alpha-divanadium pentoxide, Mo_V defect
functional: r2SCAN+rVV10 with HSE06 band edges
remark: further charges may be stable
zero phonon line (hole capture at charge 0): 2.68 eV
relaxation energy (hole capture at charge 0): 0.51 eV
mean phonon energy (hole capture at charge 0): 88 meV
lower bound on the Huang Rhys factor (hole capture at charge 0): 5.8
classical barrier to nonradiative capture (hole capture at charge 0): 2.29 eV
emission peak if radiative (hole capture at charge 0): 2.17 eV

PdF2-type magnesium difluoride, (100) facet, terminated by F over Mg, from the bulk band edges
functional: r2SCAN
electron affinity: 1.82 eV

Bi2PrLi3 (space group P-3m1), (0001) facet, terminated by a half layer of Li over Li and Bi
functional: r2SCAN
surface energy: 0.46 J/m²

HgLiCsS2 (space group Cmme), Cs_Hg defect
functional: HSE06
transition level above valence band (+1/0): 0.47 eV
transition level below conduction band (+1/0): 3.02 eV
transition level above valence band (0/-1): 1.51 eV
transition level below conduction band (0/-1): 1.98 eV